Calculated properties

Within DFT (r2SCAN), CaYO4B (Pnma) is found to have a phonon free energy at 50 K of 83 meV atom⁻¹, a phonon free energy at 100 K of 82 meV atom⁻¹, a phonon free energy at 200 K of 75 meV atom⁻¹, a phonon free energy at 298 K of 60 meV atom⁻¹, a phonon free energy at 600 K of -17 meV atom⁻¹ and a phonon free energy at 1000 K of -172 meV atom⁻¹.
SrCaZnSb2 (Cmc21) was studied in r2SCAN+rVV10, where its phonon free energy at 50 K equals 22 meV atom⁻¹, its phonon free energy at 100 K equals 16 meV atom⁻¹, its phonon free energy at 200 K equals -10 meV atom⁻¹, its phonon free energy at 298 K equals -47 meV atom⁻¹, its phonon free energy at 600 K equals -205 meV atom⁻¹ and its phonon free energy at 1000 K equals -474 meV atom⁻¹.
Within r2SCAN+rVV10, caesium peroxide (Immm) is found to have a phonon free energy at 50 K of 34 meV atom⁻¹, a phonon free energy at 100 K of 27 meV atom⁻¹, a phonon free energy at 200 K of 3 meV atom⁻¹, a phonon free energy at 298 K of -32 meV atom⁻¹, a phonon free energy at 600 K of -182 meV atom⁻¹ and a phonon free energy at 1000 K of -438 meV atom⁻¹.
Within r2SCAN+rVV10, MgCd4Se5 (I-4) is found to have a phonon free energy at 50 K of 24 meV atom⁻¹, a phonon free energy at 100 K of 18 meV atom⁻¹, a phonon free energy at 200 K of -8 meV atom⁻¹, a phonon free energy at 298 K of -46 meV atom⁻¹, a phonon free energy at 600 K of -203 meV atom⁻¹ and a phonon free energy at 1000 K of -471 meV atom⁻¹.
Zn3Se2S (Cc) was studied in DFT (r2SCAN), where its phonon free energy at 50 K equals 32 meV atom⁻¹, its phonon free energy at 100 K equals 28 meV atom⁻¹, its phonon free energy at 200 K equals 8 meV atom⁻¹, its phonon free energy at 298 K equals -22 meV atom⁻¹, its phonon free energy at 600 K equals -156 meV atom⁻¹ and its phonon free energy at 1000 K equals -394 meV atom⁻¹.
Within r2SCAN+rVV10, InTmBa2Se5 (Cmc21) is found to have a phonon free energy at 50 K of 21 meV atom⁻¹, a phonon free energy at 100 K of 14 meV atom⁻¹, a phonon free energy at 200 K of -12 meV atom⁻¹, a phonon free energy at 298 K of -51 meV atom⁻¹, a phonon free energy at 600 K of -213 meV atom⁻¹ and a phonon free energy at 1000 K of -487 meV atom⁻¹.
InCu2Y2 (P4/mbm) was studied in DFT (r2SCAN), where its phonon free energy at 50 K equals 22 meV atom⁻¹, its phonon free energy at 100 K equals 16 meV atom⁻¹, its phonon free energy at 200 K equals -9 meV atom⁻¹, its phonon free energy at 298 K equals -45 meV atom⁻¹, its phonon free energy at 600 K equals -202 meV atom⁻¹ and its phonon free energy at 1000 K equals -469 meV atom⁻¹.
Within r2SCAN+U, CoAgF3 (R-3c) is found to have a phonon free energy at 50 K of 39 meV atom⁻¹, a phonon free energy at 100 K of 35 meV atom⁻¹, a phonon free energy at 200 K of 17 meV atom⁻¹, a phonon free energy at 298 K of -11 meV atom⁻¹, a phonon free energy at 600 K of -138 meV atom⁻¹ and a phonon free energy at 1000 K of -365 meV atom⁻¹.
Within DFT (r2SCAN), yttrium heptatantalate (P-6c2) is found to have a phonon free energy at 50 K of 70 meV atom⁻¹, a phonon free energy at 100 K of 68 meV atom⁻¹, a phonon free energy at 200 K of 59 meV atom⁻¹, a phonon free energy at 298 K of 42 meV atom⁻¹, a phonon free energy at 600 K of -44 meV atom⁻¹ and a phonon free energy at 1000 K of -213 meV atom⁻¹.
Hf2Ag3F14 (P-1) was studied in DFT (r2SCAN), where its phonon free energy at 50 K equals 46 meV atom⁻¹, its phonon free energy at 100 K equals 42 meV atom⁻¹, its phonon free energy at 200 K equals 26 meV atom⁻¹, its phonon free energy at 298 K equals 1 meV atom⁻¹, its phonon free energy at 600 K equals -116 meV atom⁻¹ and its phonon free energy at 1000 K equals -329 meV atom⁻¹.
praseodymium(III) formate (R3m) was studied in DFT (r2SCAN), where its phonon free energy at 50 K equals 153 meV atom⁻¹, its phonon free energy at 100 K equals 152 meV atom⁻¹, its phonon free energy at 200 K equals 144 meV atom⁻¹, its phonon free energy at 298 K equals 130 meV atom⁻¹, its phonon free energy at 600 K equals 61 meV atom⁻¹ and its phonon free energy at 1000 K equals -73 meV atom⁻¹.
Within DFT (r2SCAN), LiLaC2N4 (P21/m) is found to have a phonon free energy at 50 K of 104 meV atom⁻¹, a phonon free energy at 100 K of 102 meV atom⁻¹, a phonon free energy at 200 K of 94 meV atom⁻¹, a phonon free energy at 298 K of 79 meV atom⁻¹, a phonon free energy at 600 K of 2 meV atom⁻¹ and a phonon free energy at 1000 K of -150 meV atom⁻¹.
Within r2SCAN+rVV10, Al2Mg2S5 (P-3m1) is found to have a phonon free energy at 50 K of 49 meV atom⁻¹, a phonon free energy at 100 K of 47 meV atom⁻¹, a phonon free energy at 200 K of 36 meV atom⁻¹, a phonon free energy at 298 K of 16 meV atom⁻¹, a phonon free energy at 600 K of -85 meV atom⁻¹ and a phonon free energy at 1000 K of -278 meV atom⁻¹.
Y2As4O9 (P-1) was studied in DFT (r2SCAN), where its phonon free energy at 50 K equals 64 meV atom⁻¹, its phonon free energy at 100 K equals 61 meV atom⁻¹, its phonon free energy at 200 K equals 50 meV atom⁻¹, its phonon free energy at 298 K equals 31 meV atom⁻¹, its phonon free energy at 600 K equals -64 meV atom⁻¹ and its phonon free energy at 1000 K equals -245 meV atom⁻¹.
Within DFT (r2SCAN), NaLi3GeO4 (I41/a) is found to have a phonon free energy at 50 K of 72 meV atom⁻¹, a phonon free energy at 100 K of 71 meV atom⁻¹, a phonon free energy at 200 K of 63 meV atom⁻¹, a phonon free energy at 298 K of 48 meV atom⁻¹, a phonon free energy at 600 K of -33 meV atom⁻¹ and a phonon free energy at 1000 K of -194 meV atom⁻¹.
Within DFT (r2SCAN), PdBi2Li8O10 (C2/m) is found to have a phonon free energy at 50 K of 63 meV atom⁻¹, a phonon free energy at 100 K of 62 meV atom⁻¹, a phonon free energy at 200 K of 54 meV atom⁻¹, a phonon free energy at 298 K of 38 meV atom⁻¹, a phonon free energy at 600 K of -47 meV atom⁻¹ and a phonon free energy at 1000 K of -216 meV atom⁻¹.
Within DFT (r2SCAN), NASICON-type NTP is found to have a phonon free energy at 50 K of 91 meV atom⁻¹, a phonon free energy at 100 K of 89 meV atom⁻¹, a phonon free energy at 200 K of 82 meV atom⁻¹, a phonon free energy at 298 K of 68 meV atom⁻¹, a phonon free energy at 600 K of -6 meV atom⁻¹ and a phonon free energy at 1000 K of -155 meV atom⁻¹.
Within DFT (r2SCAN), Ag2BeSnS4 (I-4) is found to have a phonon free energy at 50 K of 40 meV atom⁻¹, a phonon free energy at 100 K of 35 meV atom⁻¹, a phonon free energy at 200 K of 15 meV atom⁻¹, a phonon free energy at 298 K of -14 meV atom⁻¹, a phonon free energy at 600 K of -144 meV atom⁻¹ and a phonon free energy at 1000 K of -376 meV atom⁻¹.
Sc2AsTe (P63/mmc) was studied in DFT (r2SCAN), where its phonon free energy at 50 K equals 31 meV atom⁻¹, its phonon free energy at 100 K equals 28 meV atom⁻¹, its phonon free energy at 200 K equals 10 meV atom⁻¹, its phonon free energy at 298 K equals -19 meV atom⁻¹, its phonon free energy at 600 K equals -150 meV atom⁻¹ and its phonon free energy at 1000 K equals -383 meV atom⁻¹.
Within DFT (r2SCAN), rhodium monotelluride (P63/mmc) is found to have a phonon free energy at 50 K of 22 meV atom⁻¹, a phonon free energy at 100 K of 16 meV atom⁻¹, a phonon free energy at 200 K of -9 meV atom⁻¹, a phonon free energy at 298 K of -46 meV atom⁻¹, a phonon free energy at 600 K of -202 meV atom⁻¹ and a phonon free energy at 1000 K of -470 meV atom⁻¹.
C2H5N3OS (P21/c) was studied in r2SCAN+rVV10, where its phonon free energy at 50 K equals 203 meV atom⁻¹, its phonon free energy at 100 K equals 201 meV atom⁻¹, its phonon free energy at 200 K equals 195 meV atom⁻¹, its phonon free energy at 298 K equals 184 meV atom⁻¹, its phonon free energy at 600 K equals 130 meV atom⁻¹ and its phonon free energy at 1000 K equals 20 meV atom⁻¹.
BaH2TeO2F4 (Pmn21) was studied in DFT (r2SCAN), where its phonon free energy at 50 K equals 100 meV atom⁻¹, its phonon free energy at 100 K equals 97 meV atom⁻¹, its phonon free energy at 200 K equals 85 meV atom⁻¹, its phonon free energy at 298 K equals 64 meV atom⁻¹, its phonon free energy at 600 K equals -34 meV atom⁻¹ and its phonon free energy at 1000 K equals -215 meV atom⁻¹.
Within r2SCAN+rVV10, ordered Cd0.5Zn0.5Se (P3m1) is found to have a phonon free energy at 50 K of 24 meV atom⁻¹, a phonon free energy at 100 K of 18 meV atom⁻¹, a phonon free energy at 200 K of -7 meV atom⁻¹, a phonon free energy at 298 K of -43 meV atom⁻¹, a phonon free energy at 600 K of -197 meV atom⁻¹ and a phonon free energy at 1000 K of -461 meV atom⁻¹.
Within DFT (r2SCAN), In9Ir2Ba (P6/mmm) is found to have a phonon free energy at 50 K of 18 meV atom⁻¹, a phonon free energy at 100 K of 10 meV atom⁻¹, a phonon free energy at 200 K of -20 meV atom⁻¹, a phonon free energy at 298 K of -62 meV atom⁻¹, a phonon free energy at 600 K of -235 meV atom⁻¹ and a phonon free energy at 1000 K of -525 meV atom⁻¹.
MnMgSe2 (P-4m2) was studied in r2SCAN+rVV10, where its phonon free energy at 50 K equals 31 meV atom⁻¹, its phonon free energy at 100 K equals 27 meV atom⁻¹, its phonon free energy at 200 K equals 6 meV atom⁻¹, its phonon free energy at 298 K equals -25 meV atom⁻¹, its phonon free energy at 600 K equals -163 meV atom⁻¹ and its phonon free energy at 1000 K equals -405 meV atom⁻¹.
vanadium dioxide fluoride (Pnma) was studied in r2SCAN+rVV10, where its phonon free energy at 50 K equals 75 meV atom⁻¹, its phonon free energy at 100 K equals 73 meV atom⁻¹, its phonon free energy at 200 K equals 64 meV atom⁻¹, its phonon free energy at 298 K equals 47 meV atom⁻¹, its phonon free energy at 600 K equals -38 meV atom⁻¹ and its phonon free energy at 1000 K equals -204 meV atom⁻¹.
Within r2SCAN+rVV10, GaAlSb2 (P-4m2) is found to have a phonon free energy at 50 K of 31 meV atom⁻¹, a phonon free energy at 100 K of 27 meV atom⁻¹, a phonon free energy at 200 K of 6 meV atom⁻¹, a phonon free energy at 298 K of -25 meV atom⁻¹, a phonon free energy at 600 K of -164 meV atom⁻¹ and a phonon free energy at 1000 K of -407 meV atom⁻¹.
Within DFT (r2SCAN), Ag4GeP10 (R3m) is found to have a phonon free energy at 50 K of 44 meV atom⁻¹, a phonon free energy at 100 K of 41 meV atom⁻¹, a phonon free energy at 200 K of 25 meV atom⁻¹, a phonon free energy at 298 K of -1 meV atom⁻¹, a phonon free energy at 600 K of -118 meV atom⁻¹ and a phonon free energy at 1000 K of -333 meV atom⁻¹.
Within DFT (r2SCAN), PdSiF6 (R-3) is found to have a phonon free energy at 50 K of 67 meV atom⁻¹, a phonon free energy at 100 K of 65 meV atom⁻¹, a phonon free energy at 200 K of 56 meV atom⁻¹, a phonon free energy at 298 K of 39 meV atom⁻¹, a phonon free energy at 600 K of -48 meV atom⁻¹ and a phonon free energy at 1000 K of -219 meV atom⁻¹.
X2-erbium oxyorthosilicate was studied in DFT (r2SCAN), where its phonon free energy at 50 K equals 75 meV atom⁻¹, its phonon free energy at 100 K equals 74 meV atom⁻¹, its phonon free energy at 200 K equals 64 meV atom⁻¹, its phonon free energy at 298 K equals 48 meV atom⁻¹, its phonon free energy at 600 K equals -37 meV atom⁻¹ and its phonon free energy at 1000 K equals -203 meV atom⁻¹.
Within DFT (r2SCAN), marcasite-type iron diphosphide (Pnnm) is found to have a phonon free energy at 50 K of 63 meV atom⁻¹, a phonon free energy at 100 K of 62 meV atom⁻¹, a phonon free energy at 200 K of 57 meV atom⁻¹, a phonon free energy at 298 K of 43 meV atom⁻¹, a phonon free energy at 600 K of -35 meV atom⁻¹ and a phonon free energy at 1000 K of -196 meV atom⁻¹.
Mg(NO3)2·2H2O (P21/c) was studied in r2SCAN+rVV10, where its phonon free energy at 50 K equals 158 meV atom⁻¹, its phonon free energy at 100 K equals 156 meV atom⁻¹, its phonon free energy at 200 K equals 149 meV atom⁻¹, its phonon free energy at 298 K equals 136 meV atom⁻¹, its phonon free energy at 600 K equals 69 meV atom⁻¹ and its phonon free energy at 1000 K equals -63 meV atom⁻¹.